Computed values

Q: What does r2SCAN ΔSCF on r2SCAN+rVV10 geometries give for a surface Zn atom (bonded to 4 O; 1.2 Å below the adsorbate-free surface's top heavy atom) beside intact adsorbed pyridine on hydroxylated wurtzite ZnO(0001), with 5.6 bridging OH per nm² (coverage 0.92 per nm²) (remark: the slab has an unscreened polarization field; the slab's own field lowers the top's lines by roughly 0.2 eV against the substrate's; its calibration, in a metal, may not carry over; a bond of the surface opens)?
A: The BE(Zn 2p3/2) relative to E$_{vac}$ of the surface prior to adsorption (single-line experimental calibration) is 1024.46 eV.